Simulation summary

Task: estimate the r2SCAN meta-GGA result for Hf migration by the vacancy mechanism in Mo2C [Pbcn] (on Mo's site, paired with a vacancy of Mo, axes a < c < b) (remark: this method missed its lab check).
Answer: diffusion activation energy at constant vacancy concentration 2.55 eV

Q: What does r2SCAN meta-GGA give for Cd migration by the vacancy mechanism in TiC [Fm-3m] (on C's site, paired with a vacancy of C) (remark: this method missed its lab check)?
A: The diffusion activation energy at constant vacancy concentration is 3.07 eV.

Q: What does RPBE on r²SCAN geometries give for Au migration by the vacancy mechanism in OsAl [Pm-3m] (on Al's site, paired with a vacancy of Al) (remark: the same calculation in r2SCAN missed its lab check; a lower, disordered structure isn't counted; an upper bound)?
A: The diffusion activation energy at constant vacancy concentration is 3.23 eV.

Q: What does RPBE on r²SCAN geometries give for vacancy-assisted bismuth migration in cubic hafnium(III) nitride [Fm-3m, #225] (on N's site, paired with a vacancy of N) (remark: the same calculation in r2SCAN missed its lab check)?
A: The diffusion activation energy at constant vacancy concentration is 2.43 eV.

Task: estimate the PBEsol on r²SCAN geometries result for vacancy-assisted tin migration in tetragonal niobium trialuminide [I4/mmm, #139] (on Al's site, paired with a vacancy of Al) (remark: the same calculation in r2SCAN missed its lab check).
Answer: diffusion activation energy at constant vacancy concentration 0.54 eV

Task: estimate the optB86b-vdW on r²SCAN geometries result for vacancy-assisted platinum migration in hexagonal niobium disilicide [P6222, #180] (on Si's site, paired with a vacancy of Si) (remark: the same calculation in r2SCAN missed its lab check).
Answer: diffusion activation energy at constant vacancy concentration 0.52 eV

Task: estimate the RPBE on r²SCAN geometries result for vacancy-assisted tin migration in cubic titanium(III) nitride [Fm-3m, #225] (on N's site, paired with a vacancy of N) (remark: the same calculation in r2SCAN missed its lab check).
Answer: diffusion activation energy at constant vacancy concentration 2.46 eV

Q: What does RPBE on r²SCAN geometries give for vacancy-assisted bismuth migration in tetragonal moly disilicide [I4/mmm, #139] (on Si's site, paired with a vacancy of Si) (remark: the same calculation in r2SCAN missed its lab check; may not be converged with the cell's size)?
A: The diffusion activation energy at constant vacancy concentration is -0.12 eV.

Q: What does PBEsol on r²SCAN geometries give for vacancy-assisted platinum migration in hexagonal molybdenum monocarbide [P-6m2, #187] (on Mo's site, paired with a vacancy of Mo) (remark: the same calculation in r2SCAN missed its lab check)?
A: The diffusion activation energy at constant vacancy concentration is 2.80 eV.

Q: What does PBEsol on r²SCAN geometries give for vacancy-assisted zirconium migration in hexagonal tantalum(III) nitride [P-62m, #189] (on Ta's site, paired with a vacancy of Ta) (remark: the same calculation in r2SCAN missed its lab check; may not be converged with the cell's size)?
A: The diffusion activation energy at constant vacancy concentration is 3.86 eV.

Q: What does optB86b-vdW on r²SCAN geometries give for Mg migration by the vacancy mechanism in Ni2Si [Pnma] (on Ni's site, paired with a vacancy of Ni, axes b < a < c) (remark: the same calculation in r2SCAN missed its lab check)?
A: The diffusion activation energy at constant vacancy concentration is 1.21 eV.

Task: estimate the RPBE on r²SCAN geometries result for vacancy-assisted iron migration in cubic ruthenium monosilicide [Pm-3m, #221] (on Si's site, paired with a vacancy of Si) (remark: the same calculation in r2SCAN missed its lab check).
Answer: diffusion activation energy at constant vacancy concentration 2.85 eV